Computed values

crystal  space group  system  method  remark  result
HfPdNiAl  P-6m2  (11-20) surface, 4.1 Å film  HSE06  -  density of states within about 0.2 eV of the Fermi energy 0.574 states/eV per atom
(100) CuAuNi2 surface  I-4m2  5.5 Å slab  HSE06  -  density of states within about 0.2 eV of the Fermi energy 0.278 states/eV per atom; highest spin moment of any atom 1.021 μ_B
(0001) Co9Nb2Ta surface  R-3m  18.5 Å slab  HSE06  -  density of states within about 0.2 eV of the Fermi energy 0.244 states/eV per atom; spin polarization near the Fermi level -2.08 %; highest spin moment of any atom 1.795 μ_B
(100) SnAg3Ba surface  I4mm  5.0 Å slab  r²SCAN  -  density of states within about 0.2 eV of the Fermi energy 0.535 states/eV per atom
(100) AlAg8 surface  I4/mmm  4.3 Å slab  r²SCAN+D4  doubtful  density of states within about 0.2 eV of the Fermi energy 0.220 states/eV per atom
IrRu5Nb4  P-1  -  LDA  -  density of states within about 0.2 eV of the Fermi energy 0.667 states/eV per atom
(110) Sn4Rh surface  I41/acd  6.6 Å slab  HSE03  -  density of states within about 0.2 eV of the Fermi energy 0.493 states/eV per atom
(100) Sn3Mg4 surface  Immm  4.9 Å slab  r²SCAN  -  density of states within about 0.2 eV of the Fermi energy 0.459 states/eV per atom
(10-10) Sn6PdPt2 surface  P-3m1  15.7 Å slab  v2-sregTM  -  density of states within about 0.2 eV of the Fermi energy 0.452 states/eV per atom
Hf4CoBi2  I4/mcm  (101) surface, 11.5 Å film  r²SCAN  -  density of states within about 0.2 eV of the Fermi energy 0.753 states/eV per atom
(11-20) AlCu7 surface  R-3m  3.9 Å slab  LDA  -  density of states within about 0.2 eV of the Fermi energy 0.359 states/eV per atom
RuNi2Cu  R3m  (11-20) surface, 7.7 Å film  GAM  -  density of states within about 0.2 eV of the Fermi energy 1.309 states/eV per atom; spin polarization near the Fermi level -44.35 %; highest spin moment of any atom 1.602 μ_B